Crystal & Symmetry & Case & Method & Remark & Result \\
\hline
cubic Sc2O3 & Ia-3 & interstitial Ta, in the growth that favours it most, with chemical potentials relative to the elements of 0 eV for Ta & r²SCAN with HSE06 band edges & a lower state may be missing; an unsure finite-size correction; not checked against measurements & defect formation energy at the valence band maximum (q = +5) -11.09 eV; defect formation energy at the valence band maximum (q = +4) -8.55 eV; defect formation energy at the valence band maximum (q = +3) -5.37 eV; formation energy with the Fermi level at midgap 2.83 eV \\
hydroxylated α-Al₂O₃(0001), with 15.3 bridging OH per nm² & - & reaction O-ZnEt* + H2O → O-Zn(OH)* + C2H6 (co-reactant's ligand exchange; following O-H* + ZnEt2 → O-ZnEt* + C2H6; the grafted Zn is bonded to one O and two OH of the surface), simulation box cross-sectional area: 1.37 nm2 & RPBE//r²SCAN+rVV10 & r2SCAN+rVV10 missed its lab check on barriers; the reference surface relaxed to a lower form & ΔE‡ relative to the adsorbed reactants 1.40 eV; ΔE‡ relative to separated reactants 1.14 eV; reverse energy barrier from the product state before desorption 1.69 eV \\